Computed values

At the r2SCAN+rVV10 level, silver (111) surface, bare before adsorption, with 20.8 × 10¹⁴ Cl atoms/cm² adsorbed (0.86 nm² cell) (remark: a rebuilt layer, which a real surface needn't reach; from a provisional projection) shows a mean ICOHP of the intact back bonds to Ag before the modification (surface Ag bonded to 3 Cl of the added atoms) of -0.61 eV and a mean ICOHP of the intact back bonds to Ag after the modification (surface Ag bonded to 3 Cl of the added atoms) of -0.62 eV.